{"formula": "CsLi2AsO4", "sg": "I-42m, #121", "xc": "r2SCANh", "calculated min. direct gap [eV]": 5.101}
{"formula": "CaPdBN", "sg": "P4/nmm, #129", "case": "(110) in-plane biaxial strain of +3%, no out-of-plane cell relaxation", "xc": "DFT-HSE06", "remark": "doubtful", "total energy per atom referenced to zero strain [meV/atom]": 20.36}
{"formula": "AlGaNb2O8", "sg": "Cm, #8", "xc": "DFT-r2SCAN", "remark": "doubtful: two programs disagree under PBEsol", "direction-averaged hole mass mh (harmonic mean) [mₑ]": 2.627}
{"formula": "Hf3Pt2NiAl3", "sg": "P-62m, #189", "xc": "DFT (LDA)", "volume [Å3/atom]": 16.0}
{"formula": "Nb3Pt4", "sg": "I4/mmm, #139", "xc": "PET-OMAD-S (machine-learned potential)", "lowest q = 0 optical phonon frequency ν_opt (minus sign if imaginary) [cm⁻¹]": 65.46}
{"formula": "monoclinic HfO2", "case": "(001) plane strained biaxially by -0.75%", "xc": "DFT (LDA)", "remark": "doubtful", "direction-averaged hole mass mh (harmonic mean) [mₑ]": 2.540}
{"formula": "Ti2Co3Al", "sg": "P4/mmm, #123", "case": "(001) plane strained biaxially by -2.25%", "xc": "DFT (LDA)", "remark": "doubtful", "total energy per atom referenced to zero strain [meV/atom]": 2.833, "average in-plane normal stress (+ tensile, − compressive) [GPa]": -1.300}
{"formula": "Pd6AuAg", "sg": "P4/mmm, #123", "case": "using the Pd6AuCu cell parameters", "xc": "r2SCAN+SOC", "remark": "doubtful", "density of states N(E) averaged over approximately EF ± 0.2 eV [states/eV per atom]": 0.975}